| compound | case | functional | result |
|---|---|---|---|
| gaseous BCl(CH2CH3)2 | - | ωB97X-D3(BJ) | dipole moment 1.67 D |
| gaseous Rh(PH2)(cod) | cod: 1,5-cyclooctadiene | ωB97X-D3(BJ) | dipole moment 3.78 D |
| gaseous SiI2(CH2CH3)2 | - | ωB97X-D3(BJ) | dipole moment 2.38 D |
| gaseous V(NtBu)H3 | name: (tert-butylimido)trihydridovanadium | ωB97M-V without VV10//ωB97X-D3(BJ) | dipole moment 1.38 D |
| gaseous Co(C13H19N2)2 (C13H19N2 has SMILES CC(C)N=c1cccccc1[N-]C(C)C) | from the crystal with space group P-1, 2 formula units per primitive cell | rev-vdW-DF2 | dipole moment 0.06 D; Co-N bond length (avg.) 1.940 Å |
| gaseous Pb(C13H22NS2)2 (C13H22NS2 has SMILES S=C([S-])N(C1CCCCC1)C1CCCCC1) | from the crystal with space group P21/c, 4 formula units per primitive cell | rev-vdW-DF2 | dipole moment 4.93 D; Pb-S bond length (avg.) 2.786 Å |
| gaseous MoCl5(py) | name: pentachloro(pyridine)molybdenum | ωB97M-V without VV10//ωB97X-D3(BJ) | dipole moment 7.06 D |
| gaseous RuO(NH2)2F2 | - | ωB97X-D3(BJ) | dipole moment 2.12 D |